According to DFT-PBE, Si2CGe (space group P-4m2) (-3% uniaxial strain along [100], other dimensions held) (remark: doubtful) has an energy relative to the unstrained cell of 3.754 meV/atom.

According to PET-OMat-S (machine-learned potential), Na2HgO2 (sodium mercury oxide) (space group I4/mmm, no. 139) (ε_biax = +0.8% in the (001) plane) has an energy relative to the unstrained cell of 0.501 meV/atom and a mean in-plane stress, positive in tension of 0.611 GPa.

According to DFT-r2SCAN, GaBP2 (space group R3m, no. 160) (ε_biax = -2% in the (0001) plane) has an energy relative to the unstrained cell of 10.55 meV/atom and a mean in-plane stress, positive in tension of -5.386 GPa.

According to MACE-MPA-0 (machine-learned potential), NaBiTe2 (sodium bismuth telluride) (space group I41/amd, no. 141) (under +6.75% shear between [110] and [001]) (remark: doubtful: the cells may differ in a second way, such as a distortion that only some of them made, so their differences needn't come from the stated change) has an energy relative to the unstrained cell of -1.441 meV/atom and a shear stress of 0.521 GPa.

According to DFT-PBE, SnGeO4 (space group Cmmm, no. 65) (under +2.25% shear between [010] and [001]) has an energy relative to the unstrained cell of 1.237 meV/atom and a shear stress of 1.577 GPa.

According to DFT-r2SCAN, Al5P3As2 (space group I-4m2, no. 119) (ε_biax = -2.25% in the (110) plane) has an energy relative to the unstrained cell of 9.294 meV/atom and a mean in-plane stress, positive in tension of -3.162 GPa.

At the PET-OMAD-S (machine-learned potential) level, Ga4NPAs2 (space group I-4, no. 82) (ε_biax = +2% in the (001) plane) shows an energy relative to the unstrained cell of 5.782 meV/atom and a mean in-plane stress, positive in tension of 2.413 GPa.

At the SevenNet-l3i5 (machine-learned potential) level, SnHfGe2O8 (space group I-4, no. 82) (+0.8% strain applied along the [001] axis) shows an energy relative to the unstrained cell of 0.370 meV/atom and a uniaxial stress, positive in tension of 1.378 GPa.

At the GFN1-xTB (tight binding) level, Co3NiSi8 (space group C2/m) (+1.6% biaxial strain in the (100) plane) shows an energy relative to the unstrained cell of 4.940 meV/atom and a mean in-plane stress, positive in tension of 3.341 GPa.

At the MACE-MPA-0 (machine-learned potential) level, ZrTiV4Si12 (zirconium titanium vanadium silicide) (space group P2, no. 3) (under +2.25% shear between [100] and [010]) shows an energy relative to the unstrained cell of 2.509 meV/atom and a shear stress of 2.641 GPa.

According to PET-MAD-S 1.6 (machine-learned potential), Bi4TeSe3 (space group R-3m, no. 166) (ε_biax = +2% in the (0001) plane) has an energy relative to the unstrained cell of 3.434 meV/atom and a mean in-plane stress, positive in tension of 1.152 GPa.

At the DFT-r2SCAN level, CaCu2O2 (calcium copper oxide) (space group I41/amd, no. 141) (+0.8% strain applied along the [110] axis) shows an energy relative to the unstrained cell of 0.115 meV/atom and a uniaxial stress, positive in tension of 0.532 GPa.

According to PET-OMat-S (machine-learned potential), intermetallic WMoCo6 (space group P-6m2, no. 187) (+1% strain applied along the [0001] axis) has an energy relative to the unstrained cell of 1.401 meV/atom and a uniaxial stress, positive in tension of 3.897 GPa.

According to MACE-MPA-0 (machine-learned potential), B6N5P (space group Cm, no. 8) (ε_biax = +1.2% in the (001) plane) has an energy relative to the unstrained cell of 3.469 meV/atom and a mean in-plane stress, positive in tension of 6.563 GPa.

At the DFT-PBEsol level, GaIn3P3As (space group R3m, no. 160) (ε_biax = +1% in the (0001) plane) shows an energy relative to the unstrained cell of 1.979 meV/atom and a mean in-plane stress, positive in tension of 1.308 GPa.

According to MACE-MPA-0 (machine-learned potential), a nanosheet of VZrSe4 (vanadium zirconium selenide) (+2.4% equibiaxial in-plane strain) has an energy relative to the unstrained cell of 8.139 meV/atom and a mean in-plane stress, positive in tension of 1.347 N/m.

At the SevenNet-0 (machine-learned potential) level, MnP-type NiSi (space group Pnma) (+1% uniaxial strain along [010], other dimensions held) shows an energy relative to the unstrained cell of 0.670 meV/atom and a uniaxial stress, positive in tension of 1.767 GPa.

At the rigid-ion Morse (force field) level, BaSrO2 (barium strontium oxide) (space group R-3m, no. 166) (ε_biax = -2.4% in the (11-20) plane) shows an energy relative to the unstrained cell of 8.332 meV/atom and a mean in-plane stress, positive in tension of -3.076 GPa.

According to PET-OMAD-S (machine-learned potential), SnGe4SiN8 (space group C2/m) (+1.2% biaxial strain in the (010) plane) has an energy relative to the unstrained cell of 4.959 meV/atom and a mean in-plane stress, positive in tension of 6.244 GPa.

At the DFT-PBEsol level, InGaSe2 (indium gallium selenide) (space group I222, no. 23) (ε_biax = +2.4% in the (001) plane) shows an energy relative to the unstrained cell of 5.624 meV/atom and a mean in-plane stress, positive in tension of 1.598 GPa.

At the DFT-PBEsol level, SnSiC2 (space group P-4m2, no. 115) (ε_biax = +1.5% in the (110) plane) shows an energy relative to the unstrained cell of 5.217 meV/atom and a mean in-plane stress, positive in tension of 4.321 GPa.

At the MACE-MPA-0 (machine-learned potential) level, In3Al2P5 (space group R3m) (+0.8% uniaxial strain along [0001]) shows an energy relative to the unstrained cell of 0.569 meV/atom and a uniaxial stress, positive in tension of 0.942 GPa.

At the DFT-PBE level, 2H-CuInO2 (space group P63/mmc) (-0.8% biaxial strain in the (11-20) plane) shows an energy relative to the unstrained cell of 1.524 meV/atom and a mean in-plane stress, positive in tension of -1.996 GPa.

According to rigid-ion Morse (force field), GeSiO4 (space group P321, no. 150) (+2% strain applied along the [0001] axis) has an energy relative to the unstrained cell of 3.858 meV/atom and a uniaxial stress, positive in tension of 3.438 GPa.